Q: What does PBEsol on HSE06 geometries give for the Zr_Al-Si_Al associate in AlN (charge +1, spin 1/2, about C1 symmetry, nucleus: Al with 4 N at 1.88 to 1.90 Å, 3.28 Å from the atom with the most spin) (remark: the isotropic part lacks core polarization)?
A: The isotropic ²⁷Al hyperfine coupling a is 8.16 MHz and the axial ²⁷Al hyperfine coupling b (A∥ = a + 2b) is 1.09 MHz.

Q: What does DFT-HSE06 give for the La_Al-Ga_Al associate in α-Al2O3 (space group #167) (charge +2, spin 1, about C1 symmetry, nucleus: Al with 6 O at 1.78 to 2.24 Å, 6.63 Å from the atom with the most spin) (remark: the isotropic part lacks core polarization)?
A: The isotropic ²⁷Al hyperfine coupling a is -9.98 MHz and the axial ²⁷Al hyperfine coupling b (A∥ = a + 2b) is -0.22 MHz.